Calculated properties

DFT (PBE) run on In5AlP2As4 (space group Pm), neutral In vacancy (site 4 of 5), 24-atom cell, from the pure elements (remark: doubtful) finished: formation energy E_f = 3.28 eV
PET-OMAD-S (machine-learned potential) run on TaW3Si8 (space group Fmmm, no. 69), neutral Va_{Si} (next to 5 Si, 2 Ta and 3 W), vs. pure elements, 24 atoms/cell finished: formation energy E_f = 2.53 eV
PBE+D3(BJ) run on Al2GaB3N3P3 (space group P31m, no. 157), neutral Al_{B} (site 2 of 2), vs. pure elements, 36 atoms/cell finished: formation energy E_f = -0.44 eV
DFT (PBEsol) run on HfZrC2 (space group P4/mmm, no. 123), neutral Zr_{Hf}, vs. pure elements, 32 atoms/cell finished: formation energy E_f = 0.19 eV